O dangling bond (backed by three Hf) with added H near the interface of amorphous HfO2 on monolayer WS2, 1.9 Å into the a-HfO$_2$ from interface 1 | HISS (remark: one site in one model; shallow levels aren't counted; a lower structure may be missing) | most stable charge state from VBM to CBM of ML WS$_2$ 0.00 e